Simulation summary

Within HSE06, Tc on Ga's site in InGaZnO4 (space group P2/m) (with its cations ordered, in its lowest form at each charge) (remark: the supercell may bias an open shell's anisotropy; not checked against measurements) is found to have a lowest principal value of the elastic dipole (positive if it expands the crystal) (charge +1, Fermi level at the valence band top) of 3.1 eV, a middle principal value of the elastic dipole (positive if it expands the crystal) (charge +1, Fermi level at the valence band top) of 8.2 eV and a highest principal value of the elastic dipole (positive if it expands the crystal) (charge +1, Fermi level at the valence band top) of 10.0 eV.